Computed values

Formula & Symmetry & Case & Method & Remark & Result \\
\hline
Sr$_{2}$RuIrO$_{6}$ & R$\bar{3}$ & - & HSE06 hybrid DFT & - & electronic permittivity 14.5; refractive index 3.81; birefringence 0.113; reflectance below the gap 0.342; electronic polarisability 23.9 Å³ per formula unit \\
Rh$_{2}$Ge & Pnma & - & r2SCAN meta-GGA & - & resistivity rise at 300 K 0.36 % per K; resistivity at 77 K 9.9 μΩ cm; resistivity of 8nm wire along best of three axes at 300 K 61 μΩ cm; current weighted mean free path at 300 K 2.9 nm; Drude lifetime at 300 K 9.0 fs; electronic thermal conductivity by Wiedemann Franz at 300 K 12 W/(m K) \\
triuranium octoxide & Cmcm & - & r²SCAN+U & - & highest phonon frequency 854 cm-1; highest longitudinal phonon frequency at gamma 853 cm-1; mean phonon frequency 295 cm-1; Debye temperature of the mean phonon frequency 565 K; widest phonon gap 0 cm-1; zero point energy 54.8 meV/atom \\
BaNbO$_{2}$N & P4mm & - & r2SCAN meta-GGA & - & formation energy -2.52 eV/atom \\
LuNiAl & P$\bar{6}$2m & - & r2SCAN meta-GGA & - & electron phonon coupling lambda 0.41; three lowest branches share of lambda 27 %; superconducting temperature 0.30 K; superconducting temperature anisotropic 0.34 K; superconducting temperature by McMillan's formula 0.36 K; superconducting temperature by Allen and Dynes formula 0.37 K \\
Li4Ba3Sb4 & Immm & electrons & HSE06 + SOC & - & highest power factor over relaxation time (300 K) 7.9 ×10¹⁰ W/(m K² s); highest power factor over relaxation time (600 K) 13 ×10¹⁰ W/(m K² s); highest power factor over relaxation time (900 K) 17 ×10¹⁰ W/(m K² s) \\
BaAsTeO$_{6}$ & P312 & - & r2SCAN meta-GGA & has imaginary modes; may be too low, without LO-TO splitting & highest phonon frequency 664 cm-1 \\
cadmium germanium nitride & I$\bar{4}$2d & - & r2SCAN meta-GGA & - & mean phonon frequency (Cd) 127 cm-1; mean phonon frequency (Ge) 275 cm-1; mean phonon frequency (N) 562 cm-1 \\